Compound & Symmetry & System & Functional & Remark & Result \\
\hline
W3Nb6Ta & No. 11 & (20-1) surface & DFT-r2SCAN & - & work function 3.83 eV \\
R-3c AlF3(10-11) on R-3 CaPdF6(01-12) & - & - & r2SCAN+rVV10 with HSE06 band edges & - & hole barrier from AlF3 into CaPdF6 -1.80 eV; electron barrier from CaPdF6 into AlF3 4.51 eV \\
trigonal Ag2BaS2(0001) covered by hexagonal MoSe2(0001) & - & - & r2SCAN+rVV10 & - & interfacial work of separation 0.504 J/m^2; minimum interfacial distance 2.86 angstrom; interface dipole Δ -0.321 eV \\
cubic ZnS(110) grown on rhombohedral NaHoS2(0001), fit 4 & - & - & r2SCAN+rVV10 with HSE06 band edges & 4f levels left out & hole barrier from ZnS into NaHoS2 -2.55 eV; electron barrier from NaHoS2 into ZnS -2.25 eV \\